DFT results

Crystal, Symmetry, lab value, Method, Result
KTlS, Pnma, -, DFT-PBEsol, modulus of rigidity 9 GPa; Young's modulus 23 GPa
cuprite Cu2O, -, "shear modulus 10.35 GPa (Cu2O type, Hill average from single-crystal elastic constants, ultrasonic pulse), Young's modulus 30.12 GPa (cuprite)", r2SCAN+U, modulus of rigidity 5 GPa; Young's modulus 15 GPa
cinnabar-type HgO, -, -, r2SCAN+D4, modulus of rigidity 15 GPa; Young's modulus 41 GPa
CoNiBe6 intermetallic, Fm-3m, -, DFT-r2SCAN, modulus of rigidity 74 GPa; Young's modulus 191 GPa
IrSbSe, Pmn21, -, DFT-r2SCAN, modulus of rigidity 78 GPa; Young's modulus 196 GPa
Ni4GeSi7, P-43m, -, DFT-r2SCAN, modulus of rigidity 55 GPa; Young's modulus 149 GPa
barium zinc sulfide (BaZn3S4), I-42m, -, DFT-r2SCAN, modulus of rigidity 17 GPa; Young's modulus 47 GPa
chromium iridium vanadium oxide (CrIr2V3O12), Imm2, -, r2SCAN+U, modulus of rigidity 55 GPa; Young's modulus 141 GPa
AlCaB3O7, Cmme, -, DFT-r2SCAN, modulus of rigidity 130 GPa; Young's modulus 319 GPa
In3Li2Si2As, Imm2, -, DFT-r2SCAN, modulus of rigidity 39 GPa; Young's modulus 95 GPa
magnesium gallium oxide (Mg5Ga6O14), P-1, -, DFT-r2SCAN, modulus of rigidity 103 GPa; Young's modulus 259 GPa
ruthenium zinc silicide (Ru4ZnSi3), P-4m2, -, DFT-r2SCAN, modulus of rigidity 120 GPa; Young's modulus 313 GPa
Ra2SiO4, P-3m1, -, DFT-r2SCAN, modulus of rigidity 29 GPa; Young's modulus 75 GPa
bismuth scandium oxide (BiScO4), P-421m, -, r2SCAN+rVV10, modulus of rigidity 77 GPa; Young's modulus 199 GPa
beryllium iron oxide (Be15FeO16), Cm, -, r2SCAN+U, modulus of rigidity 129 GPa; Young's modulus 323 GPa
magnesium beryllium selenide (MgBeSe2), I-42d, -, r2SCAN+rVV10, modulus of rigidity 30 GPa; Young's modulus 77 GPa
AlOF, P-6m2, -, DFT-r2SCAN, modulus of rigidity 88 GPa; Young's modulus 227 GPa
HfGeBr4Cl2, Cm, -, DFT-r2SCAN, modulus of rigidity 2 GPa; Young's modulus 5 GPa
strontium lanthanum titanium oxide (SrLa4Ti4O15), P-3c1, -, DFT-r2SCAN, modulus of rigidity 84 GPa; Young's modulus 216 GPa
cesium barium vanadium oxide (CsBaVO4), P212121, -, DFT-r2SCAN, modulus of rigidity 23 GPa; Young's modulus 61 GPa
gallium zirconium nitride (GaZr3N2), P63/mmc, -, DFT-r2SCAN, modulus of rigidity 114 GPa; Young's modulus 282 GPa
magnesium niobium aluminum boride (Mg2Nb3AlB12), P6/mmm, -, DFT-r2SCAN, modulus of rigidity 188 GPa; Young's modulus 435 GPa
sodium palladium hydride (Na2PdH2), I4/mmm, -, DFT-r2SCAN, modulus of rigidity 20 GPa; Young's modulus 49 GPa
Li3Ag2Zn4, P-3m1, -, DFT-r2SCAN, modulus of rigidity 21 GPa; Young's modulus 58 GPa
Cs2RbGaOS2, P21/c, -, DFT-r2SCAN, modulus of rigidity 11 GPa; Young's modulus 27 GPa
Li5Al10Nb3V2N20, P21, -, DFT-r2SCAN, modulus of rigidity 78.9 GPa
zinc aluminum bismuth telluride (ZnAlBiTe), R3m, -, r2SCAN+rVV10, modulus of rigidity 25 GPa; Young's modulus 65 GPa
bismuth scandium oxide (BiScO3), R-3, -, DFT-r2SCAN, modulus of rigidity 48 GPa; Young's modulus 126 GPa
InSiSe, R-3m, -, DFT-r2SCAN, modulus of rigidity 15 GPa; Young's modulus 38 GPa
SbBO4, I41/amd, -, DFT-r2SCAN, modulus of rigidity 139 GPa; Young's modulus 350 GPa
RuAsSe, Pc, -, r2SCAN+rVV10, modulus of rigidity 102 GPa; Young's modulus 249 GPa
ordered Mg0.5Zn0.5Sb2, F222, -, DFT-r2SCAN, modulus of rigidity 18 GPa; Young's modulus 47 GPa